| crystal | symmetry | system | theory | remark | result |
|---|---|---|---|---|---|
| amorphous-phase Al2O3 with a clean, unfunctionalized surface | - | etch step *AlBr + HBr(g) → *AlBr-Br + H (on 1 Br) (HBr splitting its H-Br bond; once the site has reacted with 1 HBr), before the step the site Al has bonds of 1.71, 1.79 and 1.82 (to O) and 2.27 Å (to Br), 1.11 nm² slab cell | r2SCAN+rVV10 | one patch of a glass that a learned potential made; so low a frequency is only rough | TS imaginary frequency (lower bound) 74 cm⁻¹ |
| intermediate of the gas-phase protolysis Ti(N(CH3)2)2Cl2 + N2H4 → Ti(N(CH3)2)2(NH2NH)Cl + HCl | - | S = 0, reacting bonds present: only the original H-N and the newly formed Ti-N | ωB97X-D3(BJ) | - | molar entropy at 298 K and 1 bar referenced to the isolated reactants -188.1 J/(mol K); Cl–H bond length (additional bond between the reactants) 2.08 Å; Mayer bond index of the additional Cl–H bond joining the two reactants 0.23; net Hirshfeld charge on the first reactant moiety -0.35 e |
| individual Re atom on a free-standing 1H-WSe2 membrane with a defect cut from its upper face by removing one W and three Se atoms bonded to it | - | adsorption from the upper side, 77 sheet atoms per supercell | r2SCAN+rVV10 | - | HOMO energy relative to the vacuum level on the atom's side -5.23 eV; ε_LUMO relative to E_vac on the atom's side -4.68 eV |
| the aqueous cleavage of the Ti-N bond of Ti(OH)3-NH2 (a cluster model of the oxidised surface of a nitride of Ti) by H3PO4 | - | 3 further explicit waters, etchant at 1 mol/L, a path on which the metal first binds the new group | ωB97M-V/C-PCM//B3LYP-D4 | this method missed its lab check; the metal has fewer neighbors than in many solids, so may react far more easily than its film; the metal may hold too few waters; ωB97M-V's barriers on metals are below measured ones | maximum Gibbs energy rise from the reactants or any minimum to a later transition state at 25 °C 50.1 kJ/mol; lg(k/s⁻¹) per bond from Eyring theory at 25 °C and c(etchant) = 1 mol/L 4.0 |
| hexagonal TiSi2 (titanium disilicide) | P6222 | C40 structure, uniaxial tension along [2-1-10], all other stress components relaxed | DFT-PBEsol | - | σ_true at 15% tensile strain 26.6 GPa; σ_true at 16.1% tensile strain 26.7 GPa; σ_true at 17.5% tensile strain 26.5 GPa; σ_true at 20% tensile strain 25.8 GPa |
| nitrogen on the oxygen site near the interface of a-HfO2 on a-In3GaZn2O8 | - | site in the amorphous In3GaZn2O8 film, 0.5 Å off interface 1, bonds to 1 gallium, 1 hafnium and 1 zinc | HISS | one site in one model; a metastable level in HSE06; includes a wider rearrangement of the stack; not converged with the cell's size; the same calculation in HSE06 missed its lab check | +3/+2 trap level above the valence band edge of amorphous In3GaZn2O8 1.94 eV; +2/+1 trap level above the valence band edge of amorphous In3GaZn2O8 2.08 eV |
| Pb2ZrTiO6 | R3m | Li on Zr's site | DD-RSH-CAM | a further charge may be stable | q_min (lowest stable charge state) -3 e |
| adsorbed CH3CNCH3 on Ni–Si-terminated NiSi(010) (lattice constants ordered b < a < c) | - | - | optB88-vdW//rev-vdW-DF2 | the same calculation in rev-vdW-DF2 missed its lab check | formation energy referenced to gas-phase CH4, NH3 and H2 1.61 eV |
| amorphous InGaZnO4 with a low mass density of 5.53 g cm⁻³ | - | O atom (neighbours Ga at 1.82 Å (which has 4 O), Ga at 1.89 Å (5 O), Zn at 2.01 Å (5 O)), pristine structure from quench run 6, 1 eV line broadening, absolute energy scale set by the measured peak of ZnO | LAK with a full core hole on r2SCAN geometries | not checked against measurements; a learned potential made the glass | height of the only peak in the O K-edge absorption cross-section 1.21 Mb |
| β-Ga2O3 | C2/m | Li on Ga's site next to a vacancy of O, on the Ga site with 4 O neighbours at a mean 1.84 Å and the O site with 3 Ga neighbours at a mean 1.91 Å, net spin 2 μB at charge +2 and 1 μB at charge +1 | DFT-r2SCAN | one charge would lose its carrier to a band | ΔQ (+2/+1) 2.27 amu^½ Å; maximum atomic displacement between charge states +2 and +1 0.21 Å |
| an O vacancy in amorphous In-Sn oxide (In:Sn = 1:1) | - | mean over sites, Fermi level at the conduction band minimum, against ½O2 | HSE06 (relaxed in HSE06) | a learned potential made the glass; not checked against measurements; some of its traps are shallow in r2SCAN, and may ionise in a larger cell | formation energy in charge state 0 2.98 eV |
| gas-phase ligand-exchange reaction NbI5 + TiCl4 → NbClI4 + TiCl3I | - | - | ωB97M-V//ωB97X-D3(BJ) | - | Eckart κ(T) for the highest transition state at T = 100 °C 1; Eckart κ(T) for the highest transition state at T = 200 °C 1; Eckart κ(T) for the highest transition state at T = 300 °C 1; Eckart κ(T) for the highest transition state at T = 400 °C 1 |